[HSE06 on r2SCAN geometries] amorphous gallium-zinc oxide (1:2 Ga:Zn), H atom (neighbours Zn at 1.74 Å (which has 3 O), Zn at 1.81 Å (2 O); nearest O at 2.68 and 2.83 Å) at an O vacancy holding one H (charge -1; as H on metal; the missing O was bonded to 1 Ga and 3 Zn; nearest metals Zn at 1.3 Å, Ga at 1.7 Å, Zn at 2.0 Å, Zn at 2.1 Å and Zn at 3.2 Å) (remark: such values missed their lab check, which had only other elements; a learned potential made the glass; it may ionize in a larger cell; metals trap two of the electrons, and in HSE06 such forms are almost never as stable as charge +1): nuclear quadrupole coupling constant C_Q of ²H = -0.030 MHz, EFG asymmetry parameter η = 0.57
[LAK on r2SCAN geometries] amorphous In-Ga-Zn oxide (In:Ga:Zn = 1:4:1), H atom (neighbours Ga at 1.63 Å (which has 3 O), Ga at 1.82 Å (4 O); nearest O at 2.50 and 2.70 Å) at an O vacancy holding one H (charge +1; as H on metal; the missing O was bonded to 3 Ga and 1 Zn; nearest metals Ga at 1.8 Å, Ga at 2.0 Å, Ga at 2.4 Å, Zn at 2.6 Å and Ga at 3.6 Å) (remark: such values missed their lab check, which had only other elements; a learned potential made the glass): nuclear quadrupole coupling constant C_Q of ²H = 0.088 MHz, EFG asymmetry parameter η = 0.21
[r²SCAN] amorphous gallium-zinc oxide (2:1 Ga:Zn), H atom (of a hydroxyl; nearest O at 0.973 and 2.47 Å; its O has Ga at 1.93 Å (which has 4 O), Ga at 1.95 Å (4 O)) at an O vacancy with two H 3.4 and 5.8 Å away (charge +2; as one H on metal and a hydroxyl; the missing O was bonded to 2 Ga and 1 Zn; the metals nearest to the vacant site are Ga at 1.7 Å, Ga at 2.0 Å, Zn at 2.2 Å, Ga at 3.3 Å and Zn at 3.4 Å) (remark: such values missed their lab check, which had only other elements; a learned potential made the glass; includes a lasting rearrangement of the glass): nuclear quadrupole coupling constant C_Q of ²H = 0.280 MHz, EFG asymmetry parameter η = 0.09
[HSE06 on r2SCAN geometries] amorphous Ga-Zn oxide (Ga:Zn = 1:1), H atom (neighbours Zn at 1.62 Å (which has 3 O), Zn at 1.73 Å (4 O); nearest O at 2.57 and 2.67 Å) at an O vacancy with one H 2.2 Å away (charge -1; as H on metal; the missing O was bonded to 2 Ga and 2 Zn; the metals nearest to the vacant site are Ga at 1.4 Å, Ga at 1.6 Å, Zn at 2.1 Å, Zn at 2.6 Å and Zn at 2.7 Å) (remark: such values missed their lab check, which had only other elements; a learned potential made the glass; metals trap two of the electrons): nuclear quadrupole coupling constant C_Q of ²H = 0.088 MHz, EFG asymmetry parameter η = 0.09